ScAl (space group Pm-3m, No. 221), Li replacing Al by r2SCAN (remark: not checked against measurements) → dissolution energy of Li with elemental bulk Li and Al as reference states 0.52 eV
Ru2Al3 (space group I4/mmm, No. 139), Zn replacing Ru by RPBE on r2SCAN geometries (remark: not checked against measurements) → dissolution energy of Zn with elemental bulk Zn and Ru as reference states 1.58 eV
an extra V atom in amorphous Ni60Nb40, relaxed from the largest voids, mean over sites by PBEsol on r2SCAN geometries (remark: not checked against measurements; a learned potential made the glass) → formation energy in the V-rich limit (bulk V reference) 0.64 eV, dissolution energy at the saddle point of the lowest-barrier hop, relative to bulk V 1.88 eV
Pd2Si (space group P-62m, No. 189), Zn replacing Pd, lowest-energy inequivalent site, rich limits bounded by the elemental phases or spontaneous vacancy formation, competing compounds not considered by r2SCAN (remark: not checked against measurements) → defect formation energy of dissolved Zn, Pd-rich chemical potentials, bulk Zn reference 0.80 eV, defect formation energy of dissolved Zn, Si-rich chemical potentials, bulk Zn reference -0.24 eV